Al4 Cu2 Ir1 in Cmmm, No. 65 by AM05 -> theoretical Eg 0.00 eV
Cs2NaMnH6 in P-3m1, +3% biaxial strain in the (0001) plane, other dimensions held by HSE (remark: doubtful: the k-points may have missed a band edge, or a crossing of bands) -> theoretical Eg 2.53 eV
Co2 Ni1 Pt1 in Amm2, No. 38, (100) plane strained biaxially by -4.5%, remaining dimensions unchanged by GGA-PBEsol -> theoretical Eg 0.00 eV
ordered Zr0.5Ti0.5Pd in P4/mmm, No. 123, -1.5% biaxial strain parallel to (001) by HSE -> theoretical Eg 0.00 eV
InGa3AsBi3 in Amm2, on the lattice of InGa3AsSb3 by AM05 -> theoretical Eg 0.00 eV
Cd2 Pb2 Se5 Sn1 in P-1, No. 2 by r²SCAN -> theoretical Eg 0.63 eV
Ca4 O5 Zn1 in I4, No. 79 by LDA -> theoretical Eg 3.11 eV
Ga3 Se2 in R-3m, No. 166 by MS1 -> theoretical Eg 0.00 eV